Relaxed structures from a DFT study of Cd on Ga's site next to a vacancy of Ga in GaN (P63mc)

They can include metastable forms and reference structures, such as a clean host or a free molecule. Learned potentials proposed many of the starting structures, and made any amorphous part.

A periodic cell (CdGa76N78, charge -1, net moment 3 μB), relaxed in HSE06:
155
Lattice="11.1438 -2.7574 5.1846 -1.592 -8.2721 10.3692 6.3679 -5.5148 -10.3692" pbc="T T T"
N 7.959 -6.684 -8.506
Ga 6.318 -7.352 -7.754
N 6.352 -7.35 -5.82
N 9.541 -7.353 -5.82
N 12.695 -7.353 -5.824
N 4.742 -4.615 -5.768
Ga 6.372 -9.184 -5.19
Ga 9.549 -9.187 -5.186
Ga 4.766 -6.443 -5.157
Ga 7.947 -6.393 -5.217
Ga 11.124 -6.431 -5.177
N 6.379 -9.184 -3.25
N 9.557 -9.189 -3.234
N 12.729 -9.191 -3.231
N 15.898 -9.195 -3.229
N 4.772 -6.444 -3.211
N 7.956 -6.442 -3.234
N 11.132 -6.432 -3.227
N 3.176 -3.683 -3.221
N 6.353 -3.671 -3.232
Ga 4.782 -10.089 -2.592
Ga 7.959 -10.103 -2.606
Ga 11.141 -10.11 -2.592
Ga 14.313 -10.117 -2.59
Ga 6.375 -7.353 -2.587
Ga 12.718 -7.352 -2.59
Ga 9.539 -7.349 -2.595
Ga 4.779 -4.597 -2.595
Ga 7.956 -4.592 -2.63
Ga 15.862 -7.386 -2.52
N 6.58 -12.986 -0.731
N 7.964 -10.103 -0.653
N 4.781 -9.921 -0.697
N 7.967 -4.586 -0.658
N 3.222 -1.882 -0.652
N 11.145 -10.109 -0.635
N 14.321 -10.112 -0.637
N 9.554 -7.352 -0.639
N 12.728 -7.354 -0.636
N 3.162 -7.32 -0.63
N 6.391 -7.322 -0.634
N 4.786 -4.604 -0.637
N 11.146 -4.598 -0.649
Ga 8.007 -11.961 -0.061
Ga 1.624 -0.948 -0.063
Cd 4.842 -11.987 0.037
Ga 11.17 -11.948 0.006
Ga 14.333 -11.948 -0.001
Ga 3.188 -9.17 -0.001
Ga 6.371 -9.165 -0.006
Ga 9.549 -9.189 -0.002
Ga 12.734 -9.189 0.005
Ga 4.78 -6.439 -0.007
Ga 7.97 -6.414 -0.007
Ga 11.14 -6.433 -0.004
Ga 14.315 -6.434 0.017
Ga 3.197 -3.695 -0.002
Ga 6.376 -3.679 -0.011
N 9.558 -14.709 1.947
N 14.323 -11.942 1.942
N 8.182 -11.825 1.866
N 6.373 -3.677 1.949
N 9.551 -3.686 1.928
N 11.161 -11.948 1.961
N 3.177 -9.171 1.96
N 6.366 -9.176 1.959
N 9.553 -9.181 1.955
N 12.731 -9.189 1.958
N 1.583 -6.422 1.957
N 4.777 -6.434 1.953
N 7.963 -6.428 1.951
N 11.143 -6.435 1.95
N 3.194 -3.688 1.954
N 4.594 -11.846 2.143
Ga 9.588 -12.897 2.621
Ga 12.752 -12.872 2.6
Ga 7.942 -10.07 2.618
Ga 11.141 -10.11 2.595
Ga 14.322 -10.113 2.606
Ga 12.73 -7.352 2.598
Ga 3.178 -7.339 2.589
Ga 6.372 -7.341 2.593
Ga 9.552 -7.344 2.593
Ga 1.589 -4.584 2.587
Ga 4.786 -4.6 2.591
Ga 7.965 -4.593 2.593
Ga 11.139 -4.592 2.575
Ga 3.224 -1.85 2.616
Ga 6.378 -1.841 2.594
Ga 4.777 -10.047 2.664
N 14.165 -15.719 4.483
N 1.596 -10.114 4.545
N 11.138 -10.109 4.549
N 6.364 -7.357 4.548
N 9.55 -7.354 4.547
N 3.183 -7.346 4.542
N 1.593 -4.587 4.536
N 4.771 -4.596 4.544
N 7.937 -4.627 4.546
N 11.135 -4.594 4.528
N 6.358 -12.861 4.618
N 9.554 -12.867 4.555
N 12.737 -12.868 4.554
N 4.773 -10.076 4.6
N 7.956 -10.099 4.555
N 12.727 -7.343 4.552
Ga 4.788 -11.959 5.142
Ga 12.716 -14.721 5.181
Ga 7.923 -11.962 5.152
Ga 11.146 -11.949 5.188
Ga 3.175 -9.181 5.197
Ga 6.368 -9.187 5.209
Ga 9.549 -9.193 5.187
Ga 12.723 -9.178 5.188
Ga 1.596 -6.424 5.17
Ga 4.776 -6.432 5.181
Ga 7.952 -6.445 5.186
Ga 11.137 -6.423 5.183
Ga 6.364 -3.676 5.179
Ga 9.526 -3.686 5.175
N 12.712 -14.711 7.144
N 7.968 -11.939 7.136
N 11.147 -11.947 7.142
N 3.179 -9.186 7.144
N 9.552 -9.191 7.139
N 1.612 -6.422 7.114
N 4.784 -6.431 7.132
N 7.958 -6.439 7.14
N 11.131 -6.434 7.138
N 6.372 -9.189 7.156
Ga 0.03 -7.367 7.743
Ga 9.547 -12.862 7.767
Ga 12.743 -12.872 7.774
Ga 1.595 -10.117 7.772
Ga 4.773 -10.117 7.771
Ga 7.964 -10.115 7.779
Ga 11.142 -10.109 7.778
Ga 6.368 -7.353 7.781
Ga 9.547 -7.359 7.78
Ga 3.194 -7.35 7.769
N 4.785 -10.113 9.727
N 7.969 -10.105 9.732
N 11.146 -10.108 9.731
N 3.248 -7.359 9.716
N 6.384 -7.351 9.727
N 9.557 -7.353 9.732
Ga 11.145 -11.955 10.353
Ga 7.961 -11.948 10.351
Ga 3.194 -9.195 10.356
Ga 6.371 -9.19 10.361
Ga 9.555 -9.189 10.381
N 11.146 -11.967 12.298
N 6.361 -9.184 12.306
N 9.558 -9.192 12.335
Ga 7.947 -10.121 12.956

A periodic cell (CdGa76N78, charge +1, net moment 1 μB), relaxed in HSE06:
155
Lattice="11.1438 -2.7574 5.1846 -1.592 -8.2721 10.3692 6.3679 -5.5148 -10.3692" pbc="T T T"
N 7.962 -6.435 -8.414
Ga 6.37 -7.356 -7.782
N 6.367 -7.358 -5.826
N 9.554 -7.357 -5.818
N 12.719 -7.343 -5.768
N 4.779 -4.587 -5.821
Ga 6.426 -9.184 -5.177
Ga 9.559 -9.19 -5.169
Ga 4.805 -6.399 -5.19
Ga 7.968 -6.441 -5.19
Ga 11.142 -6.436 -5.165
N 3.172 -3.665 -3.251
N 6.354 -9.187 -3.23
N 9.552 -9.207 -3.215
N 12.734 -9.21 -3.221
N 15.916 -9.202 -3.212
N 7.961 -6.455 -3.247
N 4.772 -6.437 -3.249
N 11.14 -6.442 -3.215
N 6.382 -3.669 -3.201
Ga 4.786 -10.131 -2.552
Ga 7.949 -10.102 -2.584
Ga 11.15 -10.129 -2.599
Ga 14.321 -10.121 -2.609
Ga 9.555 -7.362 -2.586
Ga 12.737 -7.363 -2.601
Ga 15.912 -7.352 -2.599
Ga 6.366 -7.343 -2.589
Ga 4.749 -4.594 -2.607
Ga 8.01 -4.618 -2.618
N 8.14 -4.672 -0.72
N 4.633 -4.632 -0.708
N 6.317 -12.866 -0.636
N 11.165 -10.177 -0.638
N 4.769 -10.104 -0.62
N 7.929 -10.071 -0.634
N 14.325 -10.123 -0.643
N 3.176 -7.358 -0.628
N 9.579 -7.388 -0.637
N 12.745 -7.385 -0.642
N 6.362 -7.323 -0.638
N 11.207 -4.618 -0.637
N 3.223 -1.823 -0.638
Ga 4.736 -11.953 0.005
Ga 7.84 -11.887 0.018
Ga 6.346 -9.152 0.007
Ga 9.554 -9.206 -0.005
Ga 12.726 -9.206 0.015
Ga 11.161 -6.452 -0.002
Ga 4.757 -6.414 -0.002
Ga 7.99 -6.447 -0.008
Ga 14.318 -6.433 -0.011
Ga 3.157 -3.675 0.004
Cd 6.41 -3.689 0.043
Ga 9.604 -3.741 0.029
Ga 1.586 -0.913 0.003
Ga 10.962 -11.96 0.056
Ga 14.644 -11.787 0.143
N 9.565 -9.193 1.943
N 9.55 -14.695 1.965
N 4.768 -11.95 1.959
N 11.137 -11.954 1.955
N 7.941 -11.944 1.962
N 14.33 -11.941 1.973
N 3.183 -9.186 1.957
N 6.364 -9.177 1.961
N 12.738 -9.19 1.958
N 1.595 -6.43 1.953
N 4.772 -6.414 1.954
N 7.965 -6.422 1.951
N 11.145 -6.434 1.952
N 3.179 -3.672 1.958
N 9.565 -3.684 1.966
N 6.368 -3.65 2.17
Ga 6.354 -12.869 2.595
Ga 9.537 -12.861 2.615
Ga 12.725 -12.934 2.573
Ga 4.769 -10.11 2.575
Ga 7.968 -10.103 2.566
Ga 11.15 -10.111 2.597
Ga 14.322 -10.083 2.625
Ga 3.187 -7.346 2.582
Ga 6.367 -7.326 2.574
Ga 9.552 -7.348 2.583
Ga 12.732 -7.344 2.596
Ga 1.594 -4.594 2.585
Ga 4.769 -4.581 2.629
Ga 7.973 -4.587 2.635
Ga 11.152 -4.595 2.598
Ga 3.186 -1.843 2.602
Ga 6.414 -1.796 2.63
N 6.365 -12.873 4.549
N 9.559 -12.874 4.547
N 12.735 -12.856 4.547
N 1.607 -10.112 4.543
N 4.776 -10.116 4.536
N 7.992 -10.123 4.506
N 11.153 -10.113 4.54
N 3.18 -7.353 4.542
N 9.542 -7.354 4.544
N 6.365 -7.344 4.538
N 12.706 -7.345 4.547
N 1.603 -4.597 4.542
N 14.318 -15.636 4.561
N 4.763 -4.607 4.585
N 7.976 -4.609 4.594
N 11.154 -4.598 4.554
Ga 6.401 -9.207 5.065
Ga 12.73 -14.702 5.175
Ga 7.972 -11.957 5.155
Ga 11.152 -11.95 5.185
Ga 4.783 -11.95 5.176
Ga 14.31 -11.948 5.189
Ga 3.184 -9.187 5.159
Ga 9.569 -9.193 5.16
Ga 12.733 -9.183 5.185
Ga 1.595 -6.431 5.18
Ga 4.764 -6.439 5.174
Ga 7.96 -6.441 5.181
Ga 11.13 -6.433 5.183
Ga 6.368 -3.673 5.176
Ga 9.561 -3.671 5.197
N 6.443 -9.243 6.997
N 12.734 -14.708 7.145
N 7.991 -11.968 7.092
N 11.15 -11.949 7.138
N 3.196 -9.18 7.137
N 9.578 -9.191 7.115
N 4.763 -6.465 7.149
N 1.564 -6.42 7.129
N 11.135 -6.436 7.142
N 7.938 -6.469 7.181
Ga 4.842 -10.074 7.59
Ga 6.354 -7.449 7.606
Ga 7.998 -10.14 7.69
Ga 9.569 -12.878 7.78
Ga 12.738 -12.871 7.771
Ga 1.602 -10.113 7.772
Ga 11.157 -10.117 7.773
Ga -0.018 -7.356 7.784
Ga 9.561 -7.37 7.761
Ga 3.13 -7.333 7.771
N 4.945 -9.096 9.443
N 5.564 -8.031 9.448
N 8.188 -10.243 9.622
N 11.156 -10.109 9.73
N 9.566 -7.366 9.726
N 3.011 -7.263 9.728
Ga 11.17 -11.951 10.375
Ga 9.585 -9.186 10.412
Ga 3.083 -9.044 10.434
N 11.158 -11.946 12.331
N 9.545 -9.189 12.336
N 6.366 -9.197 12.378
Ga 7.907 -10.096 12.944

A periodic cell (CdGa76N78, charge +2, net moment 2 μB), relaxed in HSE06:
155
Lattice="11.1438 -2.7574 5.1846 -1.592 -8.2721 10.3692 6.3679 -5.5148 -10.3692" pbc="T T T"
N 7.964 -6.419 -8.422
Ga 6.368 -7.329 -7.796
N 9.543 -7.353 -5.828
N 6.367 -7.344 -5.833
N 12.703 -7.346 -5.826
N 4.768 -4.607 -5.79
Ga 6.403 -9.206 -5.302
Ga 4.768 -6.441 -5.195
Ga 7.961 -6.443 -5.19
Ga 11.13 -6.433 -5.189
N 6.445 -9.242 -3.367
N 9.582 -9.19 -3.255
N 12.742 -9.187 -3.234
N 15.917 -9.175 -3.234
N 4.769 -6.466 -3.216
N 7.942 -6.466 -3.19
N 11.138 -6.434 -3.231
N 3.187 -3.692 -3.219
N 6.367 -3.694 -3.221
Ga 4.847 -10.078 -2.779
Ga 6.36 -7.447 -2.763
Ga 8.004 -10.141 -2.687
Ga 11.162 -10.115 -2.601
Ga 14.332 -10.104 -2.601
Ga 9.565 -7.368 -2.614
Ga 12.738 -7.352 -2.604
Ga 15.906 -7.35 -2.561
Ga 4.782 -4.613 -2.6
Ga 7.955 -4.604 -2.611
N 4.965 -9.106 -0.902
N 5.585 -8.038 -0.897
N 6.551 -12.947 -0.724
N 8.192 -10.242 -0.747
N 11.161 -10.11 -0.643
N 14.328 -10.111 -0.642
N 9.57 -7.364 -0.646
N 12.75 -7.354 -0.647
N 3.017 -7.266 -0.642
N 4.799 -4.658 -0.639
N 7.959 -4.6 -0.647
N 11.145 -4.6 -0.646
N 3.212 -1.873 -0.64
Cd 4.806 -11.989 0.023
Ga 8.018 -12.023 0.015
Ga 11.176 -11.951 0.004
Ga 14.333 -11.945 -0.023
Ga 9.601 -9.182 0.029
Ga 12.745 -9.187 -0.009
Ga 4.591 -6.435 0.048
Ga 11.208 -6.423 0.003
Ga 14.337 -6.434 0.013
Ga 3.185 -3.689 -0.008
Ga 6.36 -3.687 0.013
Ga 1.623 -0.937 -0.012
Ga 8.285 -6.262 0.128
N 9.553 -14.708 1.948
N 12.713 -9.177 1.941
N 11.131 -6.431 1.95
N 3.193 -3.675 1.939
N 9.552 -3.681 1.93
N 7.972 -11.959 1.958
N 11.16 -11.945 1.96
N 14.346 -11.938 1.959
N 3.18 -9.177 1.963
N 9.549 -9.187 1.958
N 1.573 -6.429 1.958
N 4.764 -6.435 1.952
N 7.964 -6.427 1.962
N 6.37 -3.676 1.955
N 4.777 -11.924 2.153
N 6.366 -9.186 2.223
Ga 6.38 -12.866 2.634
Ga 9.57 -12.879 2.594
Ga 12.75 -12.872 2.585
Ga 8.002 -10.148 2.609
Ga 11.144 -10.115 2.596
Ga 14.28 -10.09 2.583
Ga 9.572 -7.368 2.631
Ga 3.16 -7.34 2.619
Ga 6.356 -7.302 2.612
Ga 12.729 -7.343 2.597
Ga 1.598 -4.586 2.566
Ga 4.776 -4.577 2.596
Ga 7.96 -4.554 2.621
Ga 11.145 -4.585 2.593
Ga 3.182 -1.832 2.581
Ga 6.365 -1.829 2.594
Ga 4.724 -10.114 2.674
N 14.172 -15.671 4.471
N 9.559 -12.867 4.548
N 12.773 -12.854 4.545
N 1.597 -10.114 4.546
N 11.093 -10.107 4.543
N 3.193 -7.359 4.546
N 12.707 -7.315 4.546
N 1.626 -4.608 4.505
N 4.785 -4.6 4.537
N 11.138 -4.567 4.543
N 6.384 -12.879 4.589
N 4.762 -10.099 4.609
N 7.946 -10.116 4.559
N 6.367 -7.346 4.551
N 9.545 -7.346 4.56
N 7.949 -4.607 4.55
Ga 12.704 -14.707 5.185
Ga 4.776 -11.957 5.187
Ga 7.968 -11.954 5.201
Ga 11.136 -11.942 5.183
Ga 14.219 -11.804 5.242
Ga 3.171 -9.186 5.214
Ga 6.361 -9.187 5.202
Ga 9.522 -9.187 5.196
Ga 12.618 -9.129 5.199
Ga 1.602 -6.44 5.154
Ga 4.774 -6.429 5.192
Ga 7.953 -6.429 5.197
Ga 11.127 -6.394 5.19
Ga 3.201 -3.676 5.158
Ga 6.366 -3.667 5.183
Ga 9.531 -3.664 5.179
N 12.733 -14.7 7.139
N 11.144 -11.946 7.135
N 9.544 -9.192 7.141
N 1.626 -6.455 7.091
N 4.786 -6.435 7.137
N 7.96 -6.43 7.141
N 11.14 -6.421 7.142
N 7.957 -11.956 7.153
N 3.183 -9.2 7.154
N 6.368 -9.192 7.15
Ga 0.052 -7.378 7.745
Ga 9.555 -12.87 7.769
Ga 12.722 -12.875 7.784
Ga 1.595 -10.121 7.781
Ga 4.776 -10.121 7.774
Ga 7.956 -10.109 7.777
Ga 11.13 -10.111 7.78
Ga 3.204 -7.364 7.778
Ga 6.373 -7.353 7.778
Ga 9.547 -7.352 7.763
N 4.787 -10.14 9.727
N 7.965 -10.099 9.733
N 11.142 -10.115 9.731
N 3.253 -7.375 9.729
N 6.387 -7.354 9.729
N 9.555 -7.358 9.722
Ga 11.152 -11.955 10.362
Ga 7.994 -11.91 10.361
Ga 3.202 -9.212 10.364
Ga 6.361 -9.19 10.359
Ga 9.562 -9.191 10.361
N 11.147 -11.971 12.303
N 6.356 -9.18 12.302
N 9.568 -9.186 12.355
Ga 7.933 -10.109 12.942

A periodic cell (CdGa76N78, charge +1, net moment 1 μB), relaxed in HSE06:
155
Lattice="11.1438 -2.7574 5.1846 -1.592 -8.2721 10.3692 6.3679 -5.5148 -10.3692" pbc="T T T"
N 7.967 -6.422 -8.419
Ga 6.369 -7.326 -7.795
N 9.544 -7.354 -5.825
N 6.367 -7.344 -5.832
N 12.708 -7.345 -5.822
N 4.765 -4.607 -5.784
Ga 6.403 -9.207 -5.304
Ga 4.766 -6.439 -5.196
Ga 7.962 -6.441 -5.188
Ga 11.132 -6.433 -5.186
N 6.444 -9.243 -3.373
N 9.579 -9.191 -3.254
N 12.74 -9.187 -3.231
N 15.917 -9.171 -3.23
N 4.765 -6.466 -3.22
N 7.94 -6.469 -3.189
N 11.137 -6.436 -3.227
N 3.186 -3.693 -3.215
N 6.368 -3.696 -3.221
Ga 4.844 -10.075 -2.78
Ga 6.356 -7.449 -2.763
Ga 8 -10.14 -2.679
Ga 11.159 -10.117 -2.596
Ga 14.333 -10.104 -2.603
Ga 9.563 -7.37 -2.608
Ga 12.739 -7.352 -2.6
Ga 15.914 -7.338 -2.556
Ga 4.784 -4.614 -2.599
Ga 7.955 -4.606 -2.61
N 4.947 -9.096 -0.927
N 5.566 -8.031 -0.922
N 6.551 -12.944 -0.721
N 8.189 -10.243 -0.747
N 11.157 -10.109 -0.639
N 14.326 -10.111 -0.643
N 9.568 -7.366 -0.643
N 12.749 -7.354 -0.643
N 3.013 -7.263 -0.642
N 4.799 -4.663 -0.638
N 7.959 -4.608 -0.644
N 11.145 -4.601 -0.642
N 3.213 -1.874 -0.637
Cd 4.82 -11.961 0.043
Ga 8.014 -12.013 0.029
Ga 11.172 -11.951 0.005
Ga 14.329 -11.945 -0.026
Ga 9.586 -9.186 0.043
Ga 12.74 -9.188 -0.005
Ga 11.203 -6.426 0.007
Ga 14.336 -6.433 0.016
Ga 3.188 -3.692 -0.005
Ga 6.36 -3.691 0.015
Ga 1.624 -0.933 -0.008
Ga 4.597 -6.445 0.056
Ga 8.278 -6.273 0.143
N 12.709 -9.178 1.944
N 3.199 -3.678 1.943
N 9.55 -3.68 1.935
N 9.555 -14.706 1.952
N 7.975 -11.957 1.966
N 11.16 -11.946 1.962
N 14.342 -11.937 1.952
N 3.184 -9.18 1.965
N 6.368 -9.197 2.009
N 9.547 -9.189 1.967
N 1.575 -6.43 1.962
N 4.771 -6.439 1.955
N 7.964 -6.426 1.973
N 11.131 -6.43 1.954
N 6.372 -3.676 1.958
N 4.778 -11.923 2.17
Ga 6.383 -12.859 2.634
Ga 9.562 -12.867 2.598
Ga 12.748 -12.871 2.587
Ga 4.824 -10.068 2.63
Ga 7.909 -10.096 2.575
Ga 11.128 -10.114 2.6
Ga 14.276 -10.09 2.587
Ga 6.359 -7.419 2.573
Ga 9.564 -7.373 2.632
Ga 3.171 -7.347 2.615
Ga 12.726 -7.345 2.6
Ga 1.602 -4.588 2.566
Ga 4.784 -4.596 2.597
Ga 7.956 -4.568 2.625
Ga 11.143 -4.585 2.596
Ga 3.186 -1.833 2.583
Ga 6.366 -1.83 2.596
N 14.186 -15.661 4.477
N 12.777 -12.853 4.547
N 11.095 -10.108 4.548
N 3.193 -7.359 4.547
N 6.369 -7.341 4.547
N 1.626 -4.608 4.506
N 4.786 -4.599 4.54
N 11.139 -4.566 4.546
N 6.386 -12.881 4.594
N 9.564 -12.87 4.553
N 1.596 -10.115 4.551
N 4.761 -10.101 4.602
N 7.952 -10.122 4.561
N 9.546 -7.346 4.564
N 12.707 -7.314 4.55
N 7.953 -4.601 4.556
Ga 12.71 -14.705 5.189
Ga 4.778 -11.945 5.176
Ga 7.971 -11.944 5.196
Ga 11.14 -11.942 5.187
Ga 14.229 -11.802 5.249
Ga 3.184 -9.193 5.204
Ga 6.364 -9.187 5.175
Ga 9.514 -9.195 5.19
Ga 12.618 -9.13 5.202
Ga 1.606 -6.442 5.154
Ga 4.786 -6.436 5.185
Ga 7.944 -6.433 5.189
Ga 11.124 -6.395 5.192
Ga 3.203 -3.678 5.16
Ga 6.367 -3.668 5.185
Ga 9.535 -3.657 5.183
N 12.732 -14.701 7.142
N 11.148 -11.95 7.14
N 6.368 -9.193 7.145
N 9.546 -9.193 7.144
N 1.625 -6.454 7.092
N 4.784 -6.434 7.138
N 7.961 -6.428 7.141
N 11.142 -6.42 7.145
N 7.958 -11.96 7.157
N 3.182 -9.2 7.154
Ga 9.556 -12.87 7.772
Ga 12.74 -12.873 7.786
Ga 1.597 -10.12 7.783
Ga 4.779 -10.121 7.768
Ga 7.954 -10.11 7.771
Ga 11.132 -10.112 7.78
Ga 0.051 -7.376 7.751
Ga 3.203 -7.364 7.78
Ga 6.372 -7.356 7.771
Ga 9.546 -7.353 7.759
N 4.787 -10.142 9.727
N 7.964 -10.102 9.732
N 11.143 -10.116 9.733
N 3.249 -7.375 9.732
N 6.384 -7.355 9.727
N 9.554 -7.359 9.72
Ga 11.154 -11.956 10.364
Ga 7.991 -11.914 10.364
Ga 3.203 -9.21 10.367
Ga 6.36 -9.191 10.358
Ga 9.561 -9.193 10.36
N 11.146 -11.97 12.306
N 6.358 -9.18 12.303
N 9.568 -9.184 12.353
Ga 7.935 -10.109 12.947

A periodic cell (CdGa76N78), relaxed in HSE06:
155
Lattice="11.1438 -2.7574 5.1846 -1.592 -8.2721 10.3692 6.3679 -5.5148 -10.3692" pbc="T T T"
N 7.96 -6.434 -8.42
Ga 6.369 -7.358 -7.784
N 6.369 -7.362 -5.829
N 9.554 -7.357 -5.821
N 12.711 -7.346 -5.755
N 4.781 -4.591 -5.825
Ga 6.42 -9.198 -5.182
Ga 9.561 -9.191 -5.171
Ga 4.806 -6.405 -5.192
Ga 7.967 -6.441 -5.192
Ga 11.139 -6.431 -5.158
N 7.961 -6.458 -3.252
N 4.775 -6.436 -3.25
N 3.176 -3.666 -3.252
N 6.355 -9.188 -3.233
N 9.556 -9.208 -3.217
N 12.736 -9.212 -3.22
N 15.916 -9.203 -3.216
N 11.14 -6.441 -3.213
N 6.384 -3.668 -3.205
Ga 4.785 -10.143 -2.568
Ga 7.95 -10.104 -2.589
Ga 11.153 -10.134 -2.6
Ga 14.323 -10.126 -2.609
Ga 9.556 -7.361 -2.586
Ga 12.737 -7.362 -2.602
Ga 15.911 -7.352 -2.604
Ga 6.369 -7.344 -2.591
Ga 4.757 -4.59 -2.606
Ga 8.019 -4.616 -2.618
N 8.157 -4.679 -0.726
N 4.649 -4.621 -0.705
N 6.316 -12.865 -0.646
N 11.167 -10.181 -0.639
N 4.769 -10.102 -0.628
N 7.93 -10.071 -0.638
N 14.326 -10.132 -0.642
N 3.181 -7.352 -0.631
N 9.583 -7.395 -0.639
N 12.749 -7.392 -0.643
N 6.367 -7.322 -0.641
N 11.213 -4.634 -0.634
N 3.224 -1.822 -0.641
Ga 4.732 -11.953 -0.005
Ga 7.836 -11.888 0.011
Ga 6.346 -9.151 0
Ga 9.556 -9.208 -0.008
Ga 12.73 -9.21 0.013
Ga 4.765 -6.407 -0.005
Ga 8.001 -6.438 -0.013
Ga 11.162 -6.446 -0.005
Ga 14.319 -6.434 -0.014
Ga 3.164 -3.674 0.002
Cd 6.445 -3.667 0.034
Ga 1.584 -0.912 -0.007
Ga 10.964 -11.964 0.056
Ga 14.647 -11.808 0.135
N 9.564 -9.192 1.938
N 7.966 -6.422 1.947
N 9.542 -14.693 1.965
N 4.768 -11.949 1.953
N 7.938 -11.943 1.955
N 11.132 -11.948 1.956
N 14.328 -11.94 1.969
N 3.186 -9.184 1.957
N 6.364 -9.177 1.953
N 12.739 -9.191 1.957
N 1.597 -6.43 1.952
N 4.774 -6.413 1.952
N 11.148 -6.437 1.952
N 3.18 -3.671 1.956
N 9.564 -3.681 1.952
N 6.367 -3.647 2.166
Ga 6.353 -12.868 2.592
Ga 9.534 -12.859 2.616
Ga 12.72 -12.924 2.585
Ga 4.771 -10.11 2.573
Ga 7.968 -10.102 2.562
Ga 11.149 -10.107 2.597
Ga 14.325 -10.085 2.621
Ga 3.188 -7.344 2.584
Ga 6.371 -7.326 2.571
Ga 9.553 -7.346 2.581
Ga 12.734 -7.343 2.593
Ga 1.594 -4.596 2.583
Ga 4.773 -4.58 2.625
Ga 7.982 -4.58 2.621
Ga 11.144 -4.588 2.58
Ga 3.182 -1.842 2.599
Ga 6.404 -1.795 2.642
N 6.366 -12.873 4.543
N 9.56 -12.871 4.545
N 1.612 -10.115 4.541
N 4.78 -10.117 4.531
N 7.995 -10.123 4.494
N 11.152 -10.11 4.538
N 3.19 -7.353 4.542
N 9.544 -7.354 4.54
N 6.37 -7.346 4.532
N 12.711 -7.344 4.545
N 1.61 -4.596 4.539
N 11.153 -4.598 4.545
N 14.317 -15.636 4.555
N 12.734 -12.843 4.559
N 4.766 -4.609 4.583
N 7.977 -4.609 4.588
Ga 6.409 -9.21 5.074
Ga 12.73 -14.7 5.163
Ga 4.785 -11.95 5.175
Ga 7.972 -11.95 5.164
Ga 11.149 -11.945 5.193
Ga 14.314 -11.943 5.189
Ga 3.187 -9.188 5.158
Ga 9.564 -9.194 5.171
Ga 12.733 -9.183 5.186
Ga 1.592 -6.435 5.177
Ga 4.771 -6.442 5.174
Ga 7.963 -6.441 5.179
Ga 11.131 -6.432 5.178
Ga 6.37 -3.675 5.178
Ga 9.561 -3.669 5.187
N 6.455 -9.249 6.99
N 12.735 -14.707 7.141
N 7.991 -11.97 7.085
N 11.149 -11.947 7.141
N 3.201 -9.182 7.135
N 9.58 -9.189 7.108
N 4.77 -6.468 7.148
N 1.568 -6.42 7.129
N 11.138 -6.435 7.137
N 7.94 -6.47 7.177
Ga 4.86 -10.071 7.59
Ga 6.362 -7.466 7.61
Ga 9.561 -12.87 7.793
Ga 12.736 -12.868 7.77
Ga 8.014 -10.15 7.796
Ga 1.603 -10.11 7.765
Ga 11.149 -10.113 7.786
Ga -0.027 -7.353 7.766
Ga 9.563 -7.379 7.762
Ga 3.133 -7.334 7.768
N 4.937 -9.091 9.438
N 5.555 -8.028 9.444
N 8.066 -10.181 9.655
N 11.174 -10.104 9.733
N 9.577 -7.372 9.722
N 3.008 -7.261 9.727
Ga 8.018 -11.918 10.346
Ga 11.162 -11.945 10.361
Ga 9.504 -9.247 10.361
Ga 3.084 -9.044 10.432
N 11.161 -11.947 12.325
N 9.541 -9.192 12.32
N 6.342 -9.182 12.43
Ga 7.899 -10.091 12.914
